Q: What does HSE06 ΔSCF on r2SCAN+rVV10 geometries give for a surface Hf atom (bonded to 4 O, and to Cl of the adsorbate; 0.8 Å below the adsorbate-free surface's top heavy atom) beside intact adsorbed AlMe2Cl on bare monoclinic HfO2(001) (coverage 0.95 per nm²) (remark: its lab check passed, but had no case like this; the surface is metastable, as it has a lower form; a bond of the surface opens; less sure for a transition metal in a compound)?
A: The ΔBE(Hf 4f7/2) vs. the substrate peak is 0.04 eV.